the reaction CCHC* → CHC* + C* on Ru(0001) precovered with 3.9 CN per nm², 1.02 nm² cell by r2SCAN+rVV10//rev-vdW-DF2 (remark: not checked against measurements; the layer rearranges into a higher form than its reference, and a lower one may exist) => reaction energy relative to isolated adsorbed species, without coadsorbate interactions 0.10 eV
step in which adsorbed Mo(CH2CHCH2)4 and adsorbed O react to give adsorbed Mo(CH2CHCH2)3(CH2CHCH) and adsorbed OH on Mo(110) by RPBE//rev-vdW-DF2 (remark: this method puts whole depositions too far uphill) => reaction energy relative to isolated adsorbed species, without coadsorbate interactions -2.06 eV